Calculated properties

Formula & Symmetry & Functional & Electronic permittivity & Lowest optical vibration at Γ [cm⁻¹] & Highest vibration at Γ, with the longitudinal shift [cm⁻¹] & Largest principal Born charge of V [e] & Largest principal refractive index \\
\hline
CsVTeO6 & C2 & HSE06 & 4.17 & -18 & 1017 & 9.50 & 2.11 \\